The band of the O-H stretch of hydrogen-bonded OH bonded to Si (2 modes per cell) at the reacting site before the step Hf-O-H* + GaMe3 → Hf-O-GaMe2* + CH4 (earlier: HfCl4 binds at O-H and loses Cl as HCl, then H2O replaces the grafted group's Cl with OH, releasing HCl (three times)) on hydroxylated (101) face of α-cristobalite SiO<sub>2</sub> with 4.9 OH nm⁻² present as single silanols (1.6 nm² supercell) was studied in r2SCAN+rVV10 (remark: such values missed their lab check in r2SCAN+rVV10), where its ω<sub>harm</sub> (lowest mode of the band) equals 3331 cm-1, its maximum harmonic wavenumber among the band's modes equals 3359 cm-1, its harmonic frequency ω seen with the IR field perpendicular to the surface plane equals 3355 cm-1 and its harmonic vibrational frequency (E ∥ surface) equals 3336 cm-1.